{"compound": "Mg2 O4 Ti1", "space_group": "Pbam, orthorhombic", "method": "r²SCAN", "volume [Å3/atom]": 10.2}
{"compound": "Cu2 S4 Ti1 Zn1", "space_group": "P-42m, tetragonal", "method": "HSE", "computed E_gap [eV]": 2.67}
{"compound": "Ba4 Hf3 S10", "space_group": "I4/mmm, tetragonal", "method": "r²SCAN", "magnetization M [μB per atom]": 0.00}
{"compound": "Ag1 Ba2 O6 Te1", "space_group": "I4/m, tetragonal", "method": "r²SCAN", "magnetization M [μB per atom]": 0.00}
{"compound": "Hf1 O6 Te2", "space_group": "P21/c, monoclinic", "method": "GGA-PBE", "volumetric mass density [g/cm³]": 4.52, "decomposition energy ΔEd (compound minus competing phases) [meV per atom]": 16, "cohesive energy [eV atom⁻¹]": 5.14}
{"compound": "Au3 Cu2 K1", "space_group": "P6/mmm, hexagonal", "method": "r²SCAN", "bulk modulus B [GPa]": 92}
{"compound": "Cr1 In1 Se2", "space_group": "Fd-3m, cubic", "method": "r²SCAN", "volumetric mass density [g/cm³]": 6.09, "decomposition energy ΔEd (compound minus competing phases) [meV per atom]": 111, "cohesive energy [eV atom⁻¹]": 3.33, "density of states at the Fermi level [per eV per atom]": 0.38}
{"compound": "As2 La1 Li2", "space_group": "P4/nmm, tetragonal", "method": "r2SCAN+rVV10", "volumetric mass density [g/cm³]": 5.20, "decomposition energy ΔEd (compound minus competing phases) [meV per atom]": 69, "cohesive energy [eV atom⁻¹]": 3.85, "density of states at the Fermi level [per eV per atom]": 0.12}
{"compound": "OsGe2", "space_group": "P4/mmm", "method": "r²SCAN", "magnetization M [μB per atom]": 0.00}
{"compound": "As3 Mn3 Ni2 Pd1", "space_group": "I-4m2, tetragonal", "method": "r²SCAN", "volume [Å3/atom]": 15.7}
{"compound": "Ag1 Ba1 Cu1 O4", "space_group": "C2/m, monoclinic", "method": "r²SCAN", "ΔHf [eV atom⁻¹]": -1.21}
{"compound": "Br4 Fe3 N1", "space_group": "P1, triclinic", "method": "r2SCAN+U+rVV10", "maximum local magnetic moment [μB]": 3.63, "magnetization [T]": 0.00, "energy by which FM order is favored over the best competing order [meV per magnetic atom]": -194}